With HSE06 on r2SCAN geometries, we obtain for InGaZnO₄:Mn (R3m, 11.1% substitution on the In site, [Mn] = 1.4×10²¹ cm⁻³) (non-SOC calculation, crystal with distinct Ga and Zn layers, ordered array of charge-neutral dopants, undoped lattice constants from r2SCAN) (remark: not checked against measurements) a calculated mean energy of the majority-spin in-gap impurity band above the valence band maximum of 0.71 eV, a calculated onset of the in-gap majority-spin impurity band (VBM set to zero) of 0.65 eV, a calculated energy above Ev of the top of the majority-spin impurity band in the band gap of 0.77 eV, a degree of filling of the spin-majority impurity band in the forbidden gap of 100 %, a projection of the spin-up (majority) in-gap impurity band onto the Mn atom of 39 % and a contribution from the neighbours of Mn to the impurity band in the band gap (majority spin) of 47 %.